[r²SCAN+rVV10] W0.872Sn0.128S2 in R3m, random solid solution (remark: The semilocal gap was 0.05 eV narrower at other k-points than at the end members' valleys, so the gap is too wide by about that): formation energy = -0.73 eV/atom
[r²SCAN] Nb1.5Ti1.5B4 in Immm, random solid solution: formation energy = -0.95 eV/atom
[r²SCAN+rVV10] In0.896Ga0.104Se in P-6m2, random alloy: formation energy = -0.65 eV/atom
[r²SCAN] Sc6FeTe2 in P-62m: formation energy = -0.65 eV/atom
[r²SCAN] V0.5Mo0.5P4 in C2/c, random solid solution: formation energy = -0.42 eV/atom
[r²SCAN+rVV10] Bi4SeS5 in C2/m: formation energy = -0.35 eV/atom
[r²SCAN] Cu2ZnGe0.875Sn0.125S4 in I-42m, random alloy: formation energy = -0.56 eV/atom
[r²SCAN+rVV10] CdTe0.257S0.743 in F-43m, random alloy: formation energy = -0.69 eV/atom
[r²SCAN] Al0.369Ga0.631P in F-43m, random solid solution: formation energy = -0.60 eV/atom
[r²SCAN] CuNb13O33 in C2/m: formation energy = -2.81 eV/atom
[r²SCAN] Ca2AuN in Cmcm: formation energy = -0.92 eV/atom
[r²SCAN] Ba2Y0.75Tm0.25RuO6 in Fm-3m, random solid solution: formation energy = -2.76 eV/atom
[r²SCAN+rVV10] germanium(II) sulfide in Cmcm: formation energy = -0.21 eV/atom [experimental value: GeS (orthorhombic, Pnma): formation enthalpy -69 kJ/mol]
[r²SCAN] AlTi2O5 in Cmcm: formation energy = -3.25 eV/atom
[r²SCAN] Ti0.25Hf0.75CuSn in P6_3mc, random solid solution: formation energy = -0.28 eV/atom
[r²SCAN] CuW0.125Mo0.875O4 in P-1, random solid solution: formation energy = -1.67 eV/atom
[r²SCAN] Gd3Nb0.7Sb0.3O7 in Cmcm, random solid solution (remark: The cell didn't keep the structure that is given, since the atoms of one kind of site moved 0.22 Å together, so its values are those of a distorted form): formation energy = -3.44 eV/atom
[r²SCAN+rVV10] Mo0.85Mn0.15Te2 in P6_3/mmc, random solid solution: formation energy = -0.27 eV/atom
[r²SCAN] gadolinium orthosilicate in C2/c: formation energy = -3.57 eV/atom
[r²SCAN] Sr4Ir0.25Rh0.75O6 in R-3c, random solid solution: formation energy = -2.51 eV/atom
[r²SCAN] Ga0.75Mo0.25N in P6_3mc, random solid solution: formation energy = -0.38 eV/atom
[r²SCAN] BeTe0.631Se0.369 in F-43m, random solid solution: formation energy = -0.61 eV/atom
[r²SCAN+U] CoB4O7 in Cmcm: formation energy = -2.43 eV/atom
[r²SCAN] Cu3As0.5Sb0.5Se4 in I-42m, random solid solution: formation energy = -0.21 eV/atom
[r²SCAN] L21 Ni2MnSb: formation energy = -0.19 eV/atom
[r²SCAN+rVV10] SrScP in P4/nmm: formation energy = -1.06 eV/atom
[r²SCAN] Cu2MgSiSe2S2 in Pmn2_1, random solid solution: formation energy = -0.74 eV/atom
[r²SCAN] Sr4Hf1.429Ti1.571O10 in I4/mmm, random solid solution: formation energy = -3.47 eV/atom
[r²SCAN+rVV10] NiPt3Se8 in R-3m: formation energy = -0.39 eV/atom
[r²SCAN+rVV10] SrBi2O4 in C2/m: formation energy = -1.90 eV/atom
[r²SCAN] Pr3AsS5Cl2 in Cc: formation energy = -1.98 eV/atom
[r²SCAN+U+rVV10] Mo3SeCl7 in P3m1: formation energy = -1.17 eV/atom